DFT results

* GeInLu2 [#38]: HSE06 calculated Eg 0.0 eV
* Bi2In5PSb2 [#160]: HSE06 calculated Eg 0.0 eV